DFT results

r²SCAN predicts that PdNi2Ga [P4/mmm] (+1.6% biaxial strain in the (110) plane, other dimensions held) has a min. optical phonon freq. at Γ (imag. as negative) of 112.8 1/cm.

rVV10 predicts that BiSb3S2Te4 [R3m] has a directionally averaged hole effective mass (harmonic mean) of 0.235 mₑ.

GGA-PBEsol predicts that WAl [Fd-3m, cubic] has a mean atomic volume of 14.9 Å^3/atom.

HSE gives BaCu2 [P6/mmm] a heat of formation of -0.04 eV/atom.

optB88-vdW predicts that Ga3B4As7 [R3m] has a calculated electronic band gap of 0.29 eV.

r²SCAN predicts that BaIrNiAg [R3m, rhombohedral] has a mass per unit volume of 9.134 g/cm^3, a mean NN distance of 2.720 Å, an a-axis length of 4.333 Å, a lattice parameter c of 16.64 Å and an average Ag-site bond length (6 nearest neighbors) of 2.657 Å.

r2SCAN+D3(BJ) predicts that CaGeO3 perovskite [Pnma] (-0.5% uniaxial strain along [001]) has a min. optical phonon freq. at Γ (imag. as negative) of 153.0 1/cm, an average high-frequency dielectric constant of 4.040 and an orientationally averaged refractive index in the long-wavelength limit of 2.010.

GGA-PBEsol predicts that Sr4CdO5 [I4/mmm] has a bulk modulus of 97 GPa.